First-principles data

Q: What does PBEsol give for Mg3ZnSe2Te2 [C2]?
A: The energy of formation is -0.9 eV per atom.

Task: estimate the LDA result for Zr2WMo3N6 [P312].
Answer: energy of formation -1.3 eV per atom

Task: estimate the HSE06+D3 result for Li2TeIBr5 [Cm].
Answer: shortest distance from I to its first shell of neighbours 2.841 Å and longest distance from I to its first shell of neighbours 3.040 Å

Q: What does PBEsol give for PbPtS3Se [C2/m]?
A: The shear modulus (Hill average) is 21.06 GPa, the Young's modulus (Hill average) is 52.60 GPa, the Poisson's ratio (Hill average) is 0.249, the longitudinal speed of sound in a polycrystal is 3.090 km/s, the transverse speed of sound in a polycrystal is 1.787 km/s and the elastic Debye temperature is 204.1 K.

Q: What does r2SCAN give for NiNbAl2 [P4/mmm]?
A: The elastic Debye temperature is 530.5 K.

Task: estimate the r2SCAN result for In3PAs2 [P6_3mc].
Answer: energy of formation -0.4 eV per atom

Task: estimate the PBEsol result for Fe3Ga [Immm] (+2% uniaxial strain along [010], other dimensions held).
Answer: net moment 1.7 μB per atom

Task: estimate the PET-OMat-S (machine-learned potential) result for CuAu5 [Cmmm].
Answer: energy of formation 0.0 eV per atom

Task: estimate the r2SCAN+D3(BJ) result for Ge3S3SeTe2 [P31m] (at the lattice parameters of Hf3S3SeTe2).
Answer: mean distance to the nearest neighbour 2.541 Å and mean distance from the Ge site to its 6 nearest neighbours 2.628 Å

Q: What does r2SCAN give for LaAuSe2 [C2/m]?
A: The computed band gap is 1.4 eV.

Q: What does HSE06 give for ZrIrAgIn [F-43m]?
A: The computed band gap is 0.0 eV.

Q: What does r2SCAN give for LiGeP [R3m]?
A: The mean electron mass is 0.31 electron masses.

Q: What does TPSSh give for Ag2PbS3 [Cmc2_1] (remark: doubtful)?
A: The computed band gap is 0.2 eV.

Q: What does r2SCAN give for InAl2B2N5 [Imm2] (-1.5% uniaxial strain along [001]) (remark: without LO-TO splitting)?
A: The top optical phonon is 953 cm⁻¹.

Task: estimate the PBEsol result for Hg2Cd3 [C2/m].
Answer: mean distance from the Cd site to its 12 nearest neighbours 3.182 Å

Task: estimate the r2SCAN result for InGaSe2I2 [Cm].
Answer: hole mass (harmonic mean over directions) 0.586 m_e